First-principles data

PET-OMat-S (machine-learned potential) run on W2Zr3N5 (space group P-6m2) finished: lowest optical phonon at the zone centre (negative if imaginary) = 70.12 cm⁻¹
DFT-HSE06 run on calcium iron nickel silicide CaFeNiSi2 (space group No. 119) finished: lowest optical phonon at the zone centre (negative if imaginary) = 214.6 cm⁻¹
EAM (force field) run on CoNi3Cu4 intermetallic (space group No. 160) finished: lowest optical phonon at the zone centre (negative if imaginary) = 48.58 cm⁻¹
DFT-PBEsol run on BiTiBaNaO6 (space group No. 216) finished: lowest optical phonon at the zone centre (negative if imaginary) = -102.0 cm⁻¹
PET-OMat-S (machine-learned potential) run on ZnCuAgY3Al3 (space group No. 174) finished: lowest optical phonon at the zone centre (negative if imaginary) = 96.59 cm⁻¹
PET-OMAD-S (machine-learned potential) run on Al2InN2As (space group No. 156) finished: lowest optical phonon at the zone centre (negative if imaginary) = -34.53 cm⁻¹
HSE06+D3 run on C3H12GaN (space group R3m), at 8 GPa finished: lowest optical phonon at the zone centre (negative if imaginary) = -274.4 cm⁻¹
MACE-MPA-0 (machine-learned potential) run on MgCdPbSnTe4 (space group P2/m) finished: lowest optical phonon at the zone centre (negative if imaginary) = 30.87 cm⁻¹
EAM (force field) run on AlW8 (space group I4/mmm) finished: lowest optical phonon at the zone centre (negative if imaginary) = 106.2 cm⁻¹
PET-OMat-S (machine-learned potential) run on TaRb3SeTe3 (space group No. 160) finished: lowest optical phonon at the zone centre (negative if imaginary) = 31.11 cm⁻¹
r2SCAN+D3(BJ) run on C14H12N2O4 (space group No. 2), at 6 GPa finished: lowest optical phonon at the zone centre (negative if imaginary) = 89.07 cm⁻¹
MACE-MPA-0 (machine-learned potential) run on AuAgPd2In intermetallic (space group No. 160) finished: lowest optical phonon at the zone centre (negative if imaginary) = 44.29 cm⁻¹